DFT results

1. CoAl (Pm-3m), free-standing 0.8 nm thick (110) film, 4 atomic layers, with 8.9 Cl atoms/nm² adsorbed in an ordered layer on the top face, 300 K, current along [001]: RPBE on rescaled PBEsol geometries (remark: not checked against measurements; the adsorbed atoms are so close that they probably repel and overlap) Sharvin conductance per unit width 8.72 G₀/nm, ballistic conductance per unit cross-sectional area 0.832 ×10¹⁵ S/m², specific ballistic conductance (G/A) divided by its bulk value 1.78, bulk-normalized conductivity (CRTA, same τ as bulk) 1.22, ballistic conductance normalized to the clean-film value in the same crystallographic direction 0.945
2. RuSi (Pm-3m), free-standing 0.42 nm thick (111) film, 5-atomic-layer slab, Si termination on both surfaces, 300 K, current ∥ [10-1]: PBEsol + non-self-consistent spin-orbit coupling on rescaled r²SCAN geometries (remark: not checked against measurements) ballistic conductance per unit width at E − E<sub>F</sub> = -0.2 eV 3.89 G₀/nm, ballistic conductance per unit width at E − E<sub>F</sub> = -0.1 eV 4.16 G₀/nm, ballistic conductance per unit width at E − E<sub>F</sub> = +0.1 eV 5.08 G₀/nm, ballistic conductance per unit width at E − E<sub>F</sub> = +0.2 eV 3.96 G₀/nm
3. MoP (P-6m2), free-standing 1.75 nm thick (0001) film, 11-atomic-layer slab, Mo termination on both surfaces, 300 K, current ∥ [11-20]: PBEsol on rescaled r²SCAN geometries (remark: not checked against measurements) ballistic conductance per unit width at E − E<sub>F</sub> = -0.2 eV 15.3 G₀/nm, ballistic conductance per unit width at E − E<sub>F</sub> = -0.1 eV 14.2 G₀/nm, ballistic conductance per unit width at E − E<sub>F</sub> = +0.1 eV 12.8 G₀/nm, ballistic conductance per unit width at E − E<sub>F</sub> = +0.2 eV 13.1 G₀/nm
4. NbAs (I4<sub>1</sub>md), free-standing 1.18 nm thick (001) film, 8 atomic planes, different top and bottom terminations (top: Nb), ordered array of 8.3 Cl adatoms per nm² on the upper surface, at 300 K, current flow in the better-conducting in-plane ⟨100⟩ direction: PBEsol + non-self-consistent spin-orbit coupling on rescaled r²SCAN geometries (remark: not checked against measurements) ballistic conductance per unit width at E − E<sub>F</sub> = -0.2 eV 8.52 G₀/nm, ballistic conductance per unit width at E − E<sub>F</sub> = -0.1 eV 8.44 G₀/nm, ballistic conductance per unit width at E − E<sub>F</sub> = +0.1 eV 5.73 G₀/nm, ballistic conductance per unit width at E − E<sub>F</sub> = +0.2 eV 3.64 G₀/nm
5. TiAl (P4/mmm), free-standing 0.61 nm thick (001) film, indices of the four-atom cell, 3 atomic layers, both faces Al-terminated, 300 K, current along [1-10]: r2SCAN (remark: not checked against measurements) Sharvin conductance per unit width 2.56 G₀/nm, ballistic conductance per unit cross-sectional area 0.326 ×10¹⁵ S/m², specific ballistic conductance (G/A) divided by its bulk value 0.387, bulk-normalized conductivity (CRTA, same τ as bulk) 0.330
6. Rh (Fm-3m), free-standing 1.32 nm thick (111) film, conduction along [10-1] at 300 K, 6 atomic planes thick: RPBE on rescaled r²SCAN geometries (remark: not checked against measurements; functionals differ widely on its moments) Sharvin conductance per unit width 31.4 G₀/nm, ballistic conductance per unit cross-sectional area 1.82 ×10¹⁵ S/m², specific ballistic conductance (G/A) divided by its bulk value 0.807, bulk-normalized conductivity (CRTA, same τ as bulk) 0.631
7. CoSi (P2<sub>1</sub>3), free-standing 0.44 nm thick (100) film, 8 atomic layers, both surfaces Co/Si-terminated and cut 1.32 Å above the next Co/Si plane, T = 300 K, transport along the lower-conductivity in-plane <100> direction: r2SCAN (remark: not checked against measurements; magnetic here, unlike the bulk, perhaps spuriously; functionals differ widely on its moments) ballistic conductance per unit width at E − E<sub>F</sub> = -0.2 eV 1.33 G₀/nm, ballistic conductance per unit width at E − E<sub>F</sub> = -0.1 eV 1.20 G₀/nm, ballistic conductance per unit width at E − E<sub>F</sub> = +0.1 eV 1.08 G₀/nm, ballistic conductance per unit width at E − E<sub>F</sub> = +0.2 eV 1.76 G₀/nm
8. TiSi (Pnma), free-standing 0.18 nm thick (010) film, thickness 1 ML, temperature 300 K, current direction [001]: RPBE on rescaled r²SCAN geometries (remark: not checked against measurements; partly reconstructed from the ideal cut; functionals differ widely on its moments) ballistic conductance per unit width at E − E<sub>F</sub> = -0.2 eV 1.12 G₀/nm, ballistic conductance per unit width at E − E<sub>F</sub> = -0.1 eV 0.537 G₀/nm, ballistic conductance per unit width at E − E<sub>F</sub> = +0.1 eV 0.636 G₀/nm, ballistic conductance per unit width at E − E<sub>F</sub> = +0.2 eV 1.24 G₀/nm
9. MoSi<sub>2</sub> (I4/mmm), free-standing 0.59 nm thick (101) film, atomic layers: 6, termination: Si on Mo (both surfaces), as-cut outer layer spacing: 0.99 Å, adsorbate: O (ordered, top surface), coverage: 7.4 atoms/nm², temperature: 300 K, current direction: [1-1-1]: RPBE on rescaled r²SCAN geometries (remark: not checked against measurements) Sharvin conductance per unit width 3.25 G₀/nm, ballistic conductance per unit cross-sectional area 0.421 ×10¹⁵ S/m², specific ballistic conductance (G/A) divided by its bulk value 2.90, bulk-normalized conductivity (CRTA, same τ as bulk) 0.928, ballistic conductance normalized to the clean-film value in the same crystallographic direction 0.708
10. Al<sub>3</sub>Sc (Pm-3m), free-standing 1.02 nm thick (100) film, conduction along [010] at 300 K, ordered array of 6 oxygen adatoms per nm² on the upper face of 5 atomic layers ending in aluminum on both sides: r2SCAN (remark: not checked against measurements) Sharvin conductance per unit width 5.61 G₀/nm, ballistic conductance per unit cross-sectional area 0.426 ×10¹⁵ S/m², specific ballistic conductance (G/A) divided by its bulk value 0.733, bulk-normalized conductivity (CRTA, same τ as bulk) 0.629, ballistic conductance normalized to the clean-film value in the same crystallographic direction 0.797
11. Ta (Im-3m), free-standing 1.4 nm thick (110) film, conduction along [001] at 300 K, 6 atomic planes thick: r2SCAN (remark: not checked against measurements) ballistic conductance per unit width at E − E<sub>F</sub> = -0.2 eV 30.3 G₀/nm, ballistic conductance per unit width at E − E<sub>F</sub> = -0.1 eV 29.3 G₀/nm, ballistic conductance per unit width at E − E<sub>F</sub> = +0.1 eV 29.6 G₀/nm, ballistic conductance per unit width at E − E<sub>F</sub> = +0.2 eV 27.7 G₀/nm
12. Ir (Fm-3m), free-standing 1.35 nm thick (100) film, 7 atomic layers, 300 K, current along [001]: PBEsol + non-self-consistent spin-orbit coupling on rescaled r²SCAN geometries (remark: not checked against measurements) ballistic conductance per unit width at E − E<sub>F</sub> = -0.2 eV 28.5 G₀/nm, ballistic conductance per unit width at E − E<sub>F</sub> = -0.1 eV 27.0 G₀/nm, ballistic conductance per unit width at E − E<sub>F</sub> = +0.1 eV 27.5 G₀/nm, ballistic conductance per unit width at E − E<sub>F</sub> = +0.2 eV 27.6 G₀/nm
13. WSi2 (I4/mmm), free-standing 0.68 nm thick (110) film, 3 atomic layers, with 5.6 H atoms/nm² adsorbed in an ordered layer on the top face, 300 K, current along [1-1-1]: PBEsol on rescaled r²SCAN geometries (remark: not checked against measurements) ballistic conductance per unit width at E − E<sub>F</sub> = -0.2 eV 6.94 G₀/nm, ballistic conductance per unit width at E − E<sub>F</sub> = -0.1 eV 6.95 G₀/nm, ballistic conductance per unit width at E − E<sub>F</sub> = +0.1 eV 4.53 G₀/nm, ballistic conductance per unit width at E − E<sub>F</sub> = +0.2 eV 4.45 G₀/nm
14. Co (P6<sub>3</sub>/mmc), free-standing 1.39 nm thick (0001) film, conduction along [11-20] at 300 K, 7 atomic planes thick: r²SCAN on rescaled PBEsol geometries (remark: not checked against measurements) Sharvin conductance per unit width 20.1 G₀/nm, ballistic conductance per unit cross-sectional area 1.11 ×10¹⁵ S/m², specific ballistic conductance (G/A) divided by its bulk value 1.05, bulk-normalized conductivity (CRTA, same τ as bulk) 1.10, relative contribution of the majority spin channel to the total ballistic conductance 51 %
15. NiSi2 (Fm-3m), free-standing 4.04 nm thick (111) film, 39 atomic layers, both faces Si-terminated and cut 0.78 Å above the next Ni layer, 300 K, current along [1-21]: r2SCAN (remark: not checked against measurements) ballistic conductance per unit width at E − E<sub>F</sub> = -0.2 eV 22.0 G₀/nm, ballistic conductance per unit width at E − E<sub>F</sub> = -0.1 eV 23.8 G₀/nm, ballistic conductance per unit width at E − E<sub>F</sub> = +0.1 eV 27.1 G₀/nm, ballistic conductance per unit width at E − E<sub>F</sub> = +0.2 eV 28.7 G₀/nm
16. Ru2Si (Pnma), free-standing 0.44 nm thick (100) film, 10 atomic layers, both faces Ru-terminated and cut 0.18 Å above the next Si layer, 300 K, current along [010]: r2SCAN (remark: not checked against measurements; magnetic here, unlike the bulk, perhaps spuriously; functionals differ widely on its moments; a lower magnetic state may have been missed) Sharvin conductance per unit width 3.91 G₀/nm, ballistic conductance per unit cross-sectional area 0.690 ×10¹⁵ S/m², specific ballistic conductance (G/A) divided by its bulk value 0.915, bulk-normalized conductivity (CRTA, same τ as bulk) 0.795, relative contribution of the majority spin channel to the total ballistic conductance 42 %